Computed values

Si(100)-(2×1), with one NH2 and one H on each dimer, and every NH2 on the same side of the row, reaction Ru(dmbd)(CO)3 → Ru(dmbd)(CO)2* + CO (Ru(dmbd)(CO)3 = tricarbonyl(2,3-dimethylbutadiene)ruthenium), 1.18 nm² cell, gas at 10 Pa
functional: transition-state theory on ωB97M-V//r2SCAN+rVV10
remark: r2SCAN+rVV10 missed its lab check on sticking probabilities
log10 of the net rate per site in s⁻¹, ignoring competing reactions (150 °C): -12.8
log10 of the net rate per site in s⁻¹, ignoring competing reactions (250 °C): -10.5
log10 of the net rate per site in s⁻¹, ignoring competing reactions (350 °C): -8.9
log10 of the net rate per site in s⁻¹, ignoring competing reactions (450 °C): -7.8

disordered RuO2 on Ru(0001) with an OH density of 3.8 nm⁻² (ruthenium native-oxide model), MoCl5 adsorbed on a full inhibitor layer of acetylacetone (enol) (bound by Hacac + OH* → C5H7O2* + H2O; 2.5 per nm²), less one molecule per cell,, in-plane cell area 1.57 nm²
functional: r2SCAN+rVV10
remark: one patch of a glass that a learned potential made
shortest distance from the molecule's Cl to the surface's H: 1.99 Å
shortest distance from the molecule's Mo to the surface's O: 1.77 Å
height of the precursor's Mo above the undisturbed layer's top heavy atom: -1.8 Å
net Bader charge of the adsorbed molecule: -0.38 e

α-cristobalite SiO2(101) slab terminated by single silanols at a coverage of 4.9 nm⁻², reaction O-H* + HfCp(NMe2)3 → O-Hf(NMe2)3* + CpH (with further changes of bonds; HfCp(NMe2)3 = (cyclopentadienyl)tris(dimethylamido)hafnium), in-plane cell area 1.63 nm²
functional: r2SCAN+rVV10
remark: not checked against measurements; other bonds change too
reaction energy (from the separated reactants to the separated products): -2.06 eV

clean (111) facet of Cu, reaction [C5H7O2]* + CoCp(CO)2 → [C5H7O2]Co(C5H5)(CO)* + CO (CoCp(CO)2 = dicarbonyl(cyclopentadienyl)cobalt) at a full inhibitor layer of acetylacetone (enol) (bound by Hacac → C5H7O2* + ½ H2; 2.7 per nm²), in-plane cell area 1.48 nm²
functional: optB88-vdW//r2SCAN+rVV10
remark: not checked against measurements
reaction energy (from the separated reactants to the adsorbed products): 0.93 eV
reaction energy (from the separated reactants to the separated products): 1.62 eV

amorphous HfO2 with 6.7 OH per nm², HfCl4 adsorbed on a full inhibitor layer of isopropanol (bound by iPrOH + OH* → C3H7O* + H2O; 5.0 per nm²), 1.19 nm² cell
functional: r2SCAN+rVV10
remark: one patch of a glass that a learned potential made
shortest distance from the molecule's Cl to an inhibitor's H: 2.89 Å

amorphous Si3N4, surface groups: 4.3 NH2/nm² + 4.3 NH/nm², HfCl4 adsorbed on a full inhibitor layer of octylphosphonic acid (bound by OctPO3H2 + NH2* → PC8H18O3* + NH3; 4.3 per nm²), less one molecule per cell,, in-plane cell area 1.16 nm²
functional: r2SCAN+rVV10
remark: not checked against measurements; one patch of a glass that a learned potential made; the reference layer relaxed to a lower form; the slab has a lower form
molecular adsorption energy (negative if bound): -0.37 eV

NH-terminated TiN(111) (a full NH monolayer on the sites of the next N layer), reaction N-H* + Hf(OtBu)4 → N-Hf(OtBu)3* + tBuOH (Hf(OtBu)4 = tetrakis(tert-butoxo)hafnium), in-plane cell area 1.47 nm²
functional: rev-vdW-DF2//r2SCAN+rVV10
remark: not checked against measurements; the gaseous product is hardly bound there
reaction energy (from the separated reactants to the adsorbed products): -0.31 eV

clean (0001) facet of Ru, reaction [C6H6N]* + CoCp2 → C5H5* + [C6H6N]Co(C5H5)* (CoCp2 = bis(cyclopentadienyl)cobalt) at a full inhibitor layer of aniline (bound by aniline → C6H6N* + ½ H2; 1.9 per nm²), supercell area 1.57 nm², p_gas = 10 Pa
functional: transition-state theory on rev-vdW-DF2//r2SCAN+rVV10
remark: not checked against measurements; the product can fall back, so it assumes a further step that takes 1 s; with estimated vibrations
log10 of the net rate per site in s⁻¹, ignoring competing reactions (150 °C): -4.8
log10 of the net rate per site in s⁻¹, ignoring competing reactions (250 °C): -6.7
log10 of the net rate per site in s⁻¹, ignoring competing reactions (350 °C): -8.0

AlN(0001) with its topmost Al atoms 75% NH2-capped and 25% NH3-capped, following MoO2Br2 chemisorption via N-H* + MoO2Br2 → N-MoO2Br* + HBr, reaction MoO2Br* + H2 → MoHOBr(OH)*, supercell area 1.00 nm², p_gas = 10 Pa
functional: transition-state theory on ωB97M-V//r2SCAN+rVV10
remark: not checked against measurements; the adsorbed and transition states count from slightly different forms of the surface; the polar slab has an unscreened field; the precursor's own reaction is doubtful; the product can fall back, so it assumes a further step that takes 1 s; the reference surface relaxed to a lower form; with estimated vibrations
log10 of the net rate per site in s⁻¹, ignoring competing reactions (150 °C): -17.3
log10 of the net rate per site in s⁻¹, ignoring competing reactions (250 °C): -15.9
log10 of the net rate per site in s⁻¹, ignoring competing reactions (350 °C): -15.0
log10 of the net rate per site in s⁻¹, ignoring competing reactions (450 °C): -14.3

wurtzite ZnO(0001) surface hydroxylated with 5.6 OH/nm² at bridging sites, tetrakis(dimethylamido)hafnium adsorbed on a full inhibitor layer of aniline (bound by aniline + OH* → C6H6N* + H2O; 4.9 per nm²), less one molecule per cell,, supercell area 1.44 nm², p_gas = 10 Pa
functional: transition-state theory on rev-vdW-DF2//r2SCAN+rVV10
remark: not checked against measurements; the polar slab has an unscreened field; with estimated vibrations
log10 of the equilibrium fractional coverage by the intact molecule, ignoring reactions (250 °C): -10.2

Ge(100)-(2×1) with two H per dimer, one on each dimer atom, reaction Ge-H* + HfCl4 → Ge-Cl* + HfHCl3, supercell area 1.28 nm², p_gas = 10 Pa
functional: transition-state theory on HSE06-D3(BJ)//r2SCAN+rVV10
remark: r2SCAN+rVV10 missed its lab check on sticking probabilities
log10 of the net rate per site in s⁻¹, ignoring competing reactions (150 °C): -9.4
log10 of the net rate per site in s⁻¹, ignoring competing reactions (250 °C): -6.7
log10 of the net rate per site in s⁻¹, ignoring competing reactions (350 °C): -4.9
log10 of the net rate per site in s⁻¹, ignoring competing reactions (450 °C): -4.0

clean (0001) facet of Co, tris(acetylacetonato)ruthenium adsorbed, in-plane cell area 1.47 nm²
functional: r2SCAN+rVV10
remark: crowded by its periodic images; the adsorbed molecule has a nearly broken bond
change in the cell's dipole moment on adsorption (positive if its positive end points outward): 1.36 e Å
change in work function on adsorption: -1.67 eV
zero-point correction to the adsorption energy: -0.12 eV
harmonic entropy of adsorption (250 °C, 1 bar): -271 J/(mol K)